Simulation summary

the gas-phase formation of MoBr<sub>3</sub>Cl and BBrCl<sub>2</sub> from MoBr<sub>4</sub> and BCl<sub>3</sub> via ligand exchange was studied in PW6B95-D3(BJ) on a saddle from the learned potential OrbMol-v2 (remark: not checked against measurements; DFT didn't confirm this saddle), where its transition-state electronic energy relative to the separated reactants (triplet path, step 1 of 2) equals 5.3 kJ/mol.